First-principles data

Crystal & Space group & Functional & Remark & Magnetic moment per atom [μB/atom] \\
\hline
CuCdSe$_{2}$O$_{6}$ & P2$_{1}$/c, no. 14 & DFT-LDA & in its own antiferromagnetic order & 0.0 \\